a-HfO2 with a surface OH coverage of 6.7 per nm², reaction O-[C5H10F3Si]* + Hf(NMe2)4 → O-Hf(NMe2)3* + [C5H10F3Si]NMe2 (Hf(NMe2)4 = tetrakis(dimethylamido)hafnium) at a full inhibitor layer of (dimethylamino)dimethyl(3,3,3-trifluoropropyl)silane (bound by SiMe2(C2H4CF3)(NMe2) + H* → SiC5H10F3* + C2H7N; 1.7 per nm²), less one molecule per cell,, 1.19 nm² periodic slab, gas held at 10 Pa by transition-state theory on ωB97M-V//r2SCAN+rVV10 (remark: not checked against measurements; an unconfirmed saddle; one patch of a glass that a learned potential made; with estimated vibrations) → log10(k/s⁻¹) from the adsorbed state at 250 °C -6.6